First-principles data

| crystal | case | theory | remark | result |
|---|---|---|---|---|
| SiOCH, modeled as methylated amorphous SiO2 with 2.8 Si-CH3 and 1.4 OH per nm² | full inhibitor layer of butylphosphonic acid (bound by BuPO3H2 + OH* → PC4H10O3* + H2O), 1.45 nm² supercell, coverage of 0.7 molecules/nm² | r²SCAN+rVV10 | another form might fill its gaps; one patch of a glass that a learned potential made; the slab may have a lower form | highest occupied state of the slab referenced to the vacuum level -7.03 eV; E_LUMO of the slab relative to E_vac -1.08 eV |
| surface decomposition of AlH(CH3O)* to Al(CH3O)* + H* on the Al termination of Al3Ta(110) | - | harmonic transition-state theory on r²SCAN+rVV10//rev-vdW-DF2 | the same calculation in rev-vdW-DF2 missed its lab check on barriers; the saddle is mainly another motion than the bond's breaking | 200 °C forward rate constant, log10(k/s⁻¹) 3.0; 300 °C forward rate constant, log10(k/s⁻¹) 4.7; 400 °C forward rate constant, log10(k/s⁻¹) 6.0; log₁₀(k_−1/s⁻¹), reverse step, per site with θ = 1 for each reacting adsorbate, T = 300 °C 13.1 |
| O-deficient site (V_O) with added S close to the a-HfO2/a-InGa3Zn2O8 interface | a-HfO2 side of interface 1, d = 0.2 Å | r2SCAN meta-GGA | one site in one model; includes a wider rearrangement of the stack; a lower structure may be missing; not checked against measurements | binding energy of S relative to a free S atom (positive if bound), charge state +2 before and after binding 2.21 eV; binding energy of S relative to a free S atom (positive if bound), Fermi level at the VBM of amorphous InGa3Zn2O8 6.09 eV; binding energy Eb referenced to an isolated S atom, positive for a bound state, for the Fermi level at the middle of the amorphous InGa3Zn2O8 band gap 4.38 eV; E_bind of S (isolated-atom reference, positive = stable against loss of the atom), EF at the amorphous InGa3Zn2O8 CBM 2.67 eV |
| gaseous SeCl(OEt) | name: chloro(ethoxo)selenium | binary-encounter-Bethe (BEB) theory on Hartree-Fock orbitals with an ωB97M-V threshold | not checked against measurements | peak electron-impact TICS 13.4 Å²; electron energy at the ionization cross section maximum 74 eV |